Calculated properties

Calculations on the sublimation Ga2(C7H10F6NO2)2(Me)4(s) → Ga2(C7H10F6NO2)2(Me)4(g) (C7H10F6NO2 has SMILES COCCNCC([O-])(C(F)(F)F)C(F)(F)F) (molecular crystal, space group P21/c, 2 formula units per primitive cell, hypothetical packing copied from the In analogue) with PBE0-D4//rev-vdW-DF2 (remark: the same calculation in rev-vdW-DF2 missed its lab check on differences between like compounds; the molecule's bonds changed as the crystal relaxed, so its structure may be wrong; the molecule's bonding changes as it leaves the crystal) yield a sublimation enthalpy at 298 K of 139.6 kJ/mol.